We ran r2SCAN+U+rVV10 on CdCl2-type NiCl₂ (absolute temperature 600 K) and found that its frequency below which heat is carried in 100 nm grains (50%) is 99 cm-1 and its frequency below which heat is carried in 100 nm grains (90%) is 170 cm-1.

When Sr₂MnN₃ (Cmce) (absolute temperature 600 K) is calculated with r2SCAN, the frequency below which heat is carried in 100 nm grains (50%) is 68 cm-1 and the frequency below which heat is carried in 100 nm grains (90%) is 671 cm-1.

We ran r2SCAN+U on Ga₄V₂O₉ (P3̄c1) (absolute temperature 600 K) and found that its frequency below which heat is carried in 100 nm grains (50%) is 98 cm-1 and its frequency below which heat is carried in 100 nm grains (90%) is 259 cm-1.

We ran r2SCAN on Cu₃TaSe₂S₂ (Cmm2) (absolute temperature 600 K) and found that its frequency below which heat is carried in 100 nm grains (50%) is 44 cm-1 and its frequency below which heat is carried in 100 nm grains (90%) is 70 cm-1.

When La₂O₂(SeO₄) (C2/c) (absolute temperature 300 K) is calculated with r2SCAN, the frequency below which heat is carried in 100 nm grains (50%) is 76 cm-1 and the frequency below which heat is carried in 100 nm grains (90%) is 300 cm-1.

When SrBiF₇ (P2₁/m) (absolute temperature 300 K) is calculated with r2SCAN, the frequency below which heat is carried in 100 nm grains (50%) is 57 cm-1 and the frequency below which heat is carried in 100 nm grains (90%) is 290 cm-1.

We ran r2SCAN+rVV10 on AgGaTe₂ (P4̄m2) (absolute temperature 300 K) and found that its frequency below which heat is carried in 100 nm grains (50%) is 43 cm-1 and its frequency below which heat is carried in 100 nm grains (90%) is 89 cm-1.

We ran r2SCAN+rVV10 on InSn2Se4 (I-42d) (at 300 K) and found that its frequency below which heat is carried in 100 nm grains (50%) is 28 cm-1 and its frequency below which heat is carried in 100 nm grains (90%) is 89 cm-1.

When Sr3Ga2Sb4 (C2/c) (at 600 K) is calculated with r2SCAN+rVV10, the frequency below which heat is carried in 100 nm grains (50%) is 34 cm-1 and the frequency below which heat is carried in 100 nm grains (90%) is 100 cm-1.

When Sc2TeS2 (Immm) (at 600 K) is calculated with r2SCAN+rVV10, the frequency below which heat is carried in 100 nm grains (50%) is 88 cm-1 and the frequency below which heat is carried in 100 nm grains (90%) is 213 cm-1.

When Mg₂GaVO₆ (R3) (absolute temperature 300 K) is calculated with r2SCAN, the frequency below which heat is carried in 100 nm grains (50%) is 90 cm-1 and the frequency below which heat is carried in 100 nm grains (90%) is 304 cm-1.

When Cu₃In₃O₈ (P2₁/c) (absolute temperature 300 K) is calculated with r2SCAN, the frequency below which heat is carried in 100 nm grains (50%) is 69 cm-1 and the frequency below which heat is carried in 100 nm grains (90%) is 178 cm-1.

When half-Heusler TbNiSb (absolute temperature 600 K) is calculated with r2SCAN, the frequency below which heat is carried in 100 nm grains (50%) is 82 cm-1 and the frequency below which heat is carried in 100 nm grains (90%) is 143 cm-1.

We ran r2SCAN on YWN₃ (C2/c) (absolute temperature 600 K) and found that its frequency below which heat is carried in 100 nm grains (50%) is 65 cm-1 and its frequency below which heat is carried in 100 nm grains (90%) is 192 cm-1.

We ran r2SCAN on Cs₂LiPO₄ (Cmc2₁) (absolute temperature 300 K) and found that its frequency below which heat is carried in 100 nm grains (50%) is 36 cm-1 and its frequency below which heat is carried in 100 nm grains (90%) is 160 cm-1.

When Sr6CdHf(BO3)6 (R-3) (at 600 K) is calculated with r2SCAN, the frequency below which heat is carried in 100 nm grains (50%) is 48 cm-1 and the frequency below which heat is carried in 100 nm grains (90%) is 175 cm-1.